First-principles data

Within r2SCAN, LaAg8Ga4 in I4/mmm is found to have an ε1 at 633 nm of -13 and an imaginary part of the dielectric function at 633 nm of 18.
Within r2SCAN, tetragonal Fe1 Hf2 Nb1 in No. 123 is found to have an ε1 at 633 nm of -5.2 and an imaginary part of the dielectric function at 633 nm of 19.
LaZr2Zn in P4mm was studied in r2SCAN, where its ε1 at 633 nm equals -9.8 and its imaginary part of the dielectric function at 633 nm equals 22.
hexagonal Sc1 Y5 in No. 189 was studied in r2SCAN, where its ε1 at 633 nm equals 0.63 and its imaginary part of the dielectric function at 633 nm equals 20.
Within r2SCAN, tetragonal Mg2 Rh9 Zn1 in No. 123 is found to have an ε1 at 633 nm of -26 and an imaginary part of the dielectric function at 633 nm of 23.
Within r2SCAN, cubic Ga16 Ir7 Ti6 in No. 225 is found to have an ε1 at 633 nm of -2.8 and an imaginary part of the dielectric function at 633 nm of 28.
tetragonal Ag3 Ti4 in No. 139 was studied in r2SCAN, where its ε1 at 633 nm equals -2.9 and its imaginary part of the dielectric function at 633 nm equals 29.
Within r2SCAN, trigonal Al1 Mo2 in No. 164 is found to have an ε1 at 633 nm of 14 and an imaginary part of the dielectric function at 633 nm of 23.
monoclinic Pt1 S2 Se4 Ta2 in No. 12 was studied in r2SCAN+rVV10, where its ε1 at 633 nm equals 12 and its imaginary part of the dielectric function at 633 nm equals 4.5.
Within r2SCAN, tetragonal Co1 Mg1 Rh1 Zr1 in No. 99 is found to have an ε1 at 633 nm of 0.95 and an imaginary part of the dielectric function at 633 nm of 18.
orthorhombic La1 N3 Ni1 in No. 65 was studied in r2SCAN, where its ε1 at 633 nm equals 0.65 and its imaginary part of the dielectric function at 633 nm equals 16.
Within r2SCAN, δ′-dititanium nitride in No. 141 is found to have an ε1 at 633 nm of -0.18 and an imaginary part of the dielectric function at 633 nm of 21.
Within r2SCAN, cubic Fe1 Ir1 Mg1 Rh1 in No. 216 is found to have an ε1 at 633 nm of 0.51 and an imaginary part of the dielectric function at 633 nm of 32.
Within r2SCAN, monoclinic In2 Sn1 Sr1 in No. 11 is found to have an ε1 at 633 nm of 0.87 and an imaginary part of the dielectric function at 633 nm of 27.
Within r2SCAN, hexagonal Mg2 Pt3 Y3 in No. 193 is found to have an ε1 at 633 nm of -7.0 and an imaginary part of the dielectric function at 633 nm of 16.
Within r2SCAN, rhombohedral B1 Ba2 Pt6 Sn1 in No. 166 is found to have an ε1 at 633 nm of -0.37 and an imaginary part of the dielectric function at 633 nm of 18.
Within r2SCAN, orthorhombic La1 Mg1 Zn10 in No. 47 is found to have an ε1 at 633 nm of -9.5 and an imaginary part of the dielectric function at 633 nm of 33.
rhombohedral Ca1 Sr2 Zn9 in No. 166 was studied in r2SCAN, where its ε1 at 633 nm equals -17 and its imaginary part of the dielectric function at 633 nm equals 11.
Within r2SCAN, tetragonal Al1 Cr1 Ni6 in No. 123 is found to have an ε1 at 633 nm of -13 and an imaginary part of the dielectric function at 633 nm of 34.
Within r2SCAN, tetragonal Au1 Ni1 Ta1 Ti1 in No. 99 is found to have an ε1 at 633 nm of 8.5 and an imaginary part of the dielectric function at 633 nm of 29.
tetragonal Cr1 Nb6 Ru1 in No. 139 was studied in r2SCAN, where its ε1 at 633 nm equals -5.5 and its imaginary part of the dielectric function at 633 nm equals 30.
Y8Ge3CTe4 in R-3m was studied in r2SCAN+rVV10, where its ε1 at 633 nm equals 6.6 and its imaginary part of the dielectric function at 633 nm equals 11.
Within r2SCAN, La2PdGa2 in C2/m is found to have an ε1 at 633 nm of -2.6 and an imaginary part of the dielectric function at 633 nm of 13.
trigonal C2 Nb3 P2 V1 in No. 156 was studied in r2SCAN, where its ε1 at 633 nm equals 0.41 and its imaginary part of the dielectric function at 633 nm equals 21.
tetragonal As2 Ba4 Sb1 in No. 122 was studied in r2SCAN+rVV10, where its ε1 at 633 nm equals 11 and its imaginary part of the dielectric function at 633 nm equals 1.4.
monoclinic Au4 Cu5 Zn2 in No. 10 was studied in r2SCAN, where its ε1 at 633 nm equals -12 and its imaginary part of the dielectric function at 633 nm equals 8.0.
Within r2SCAN, Sc3Zr3MnTe2 in P-62m is found to have an ε1 at 633 nm of 1.2 and an imaginary part of the dielectric function at 633 nm of 17.
Within r2SCAN, cubic C1 Ca1 Rh3 in No. 221 is found to have an ε1 at 633 nm of 4.5 and an imaginary part of the dielectric function at 633 nm of 28.
SrTa2Ir2 in I4/mmm was studied in r2SCAN, where its ε1 at 633 nm equals 5.6 and its imaginary part of the dielectric function at 633 nm equals 15.
Within r2SCAN+rVV10, tetragonal Se1 Si1 Ta1 in No. 129 is found to have an ε1 at 633 nm of 7.8 and an imaginary part of the dielectric function at 633 nm of 11.
Within r2SCAN, monoclinic Ag3 Au8 In1 in No. 10 is found to have an ε1 at 633 nm of -14 and an imaginary part of the dielectric function at 633 nm of 4.7.
monoclinic Co2 Ni2 Rh1 in No. 12 was studied in r2SCAN, where its ε1 at 633 nm equals -12 and its imaginary part of the dielectric function at 633 nm equals 26.